Simulation summary

LaZrCo2Ga2 (space group P-3m1) / r2SCAN meta-GGA / crystal density 7.235 g/cm3 / average nearest-neighbor distance ⟨d_NN⟩ 2.609 Å / cell parameter a 4.239 Å / unit-cell edge length c 7.188 Å / average of the 4 shortest interatomic distances from the Ga site 2.512 Å
Au8SF6 (space group R-3) / r2SCAN meta-GGA / E_f -0.5 eV atom⁻¹
V2MoPd (space group P4/nmm) / MACE-MPA-0 (machine-learned potential) / bulk modulus 215 GPa
Cd3SnS4 (space group P4/mmm) / r2SCAN meta-GGA / V/N 21 Å3/atom
La3ScS6 (space group P3m1) / vdW-DF3-opt2 / orientationally averaged effective hole mass (harmonic average) 0.574 m_0
CuPt-ordered GaAs0.5Sb0.5 / r2SCAN meta-GGA / V/N 26 Å3/atom
Zr3AlC2 (space group P6_3/mmc, no. 194), lattice parameters set to Ti3AlC2 values / HSE06 hybrid DFT / mean density of states in a window of roughly ±0.4 eV centred on E_F 0.258 states/eV per atom
TaFeRh2 (space group P4/mmm, no. 123) / DFT (PBEsol) / V/N 14 Å3/atom